Simulation summary

## Cs<sub>2</sub>CuSbF<sub>6</sub> (#123)
PBE+U results
hole mass (harmonic mean over directions): 1.809 m_e